r²SCAN, averaged at 300 K gives LiYS2 [R-3m] a mean hole mass of 0.97 mₑ. r²SCAN+rVV10, averaged at 300 K predicts that tetragonal AuLi3S2 [P4_2/mcm, no. 132] has a mean hole mass of 0.51 mₑ. r²SCAN, averaged at 300 K predicts that orthorhombic Ga2Se4Zn [Pmm2, no. 25] has a mean hole mass of 0.77 mₑ. r²SCAN+rVV10, averaged at 300 K predicts that CaMn2AsP [P21/m] has a mean hole mass of 0.48 mₑ. PBEsol, averaged at 300 K gives rhombohedral AsKP2Zn4 [R-3m, no. 166] a mean hole mass of 0.50 mₑ. r²SCAN+D4, averaged at 300 K predicts that tetragonal AgI [P4/nmm] has a mean hole mass of 0.78 mₑ. r²SCAN, averaged at 300 K predicts that monoclinic BiLaOS2 [P2_1/m, no. 11] has a mean hole mass of 0.34 mₑ. r²SCAN+rVV10, averaged at 300 K gives triclinic S3SeTa [P-1, no. 2] a mean hole mass of 0.86 mₑ.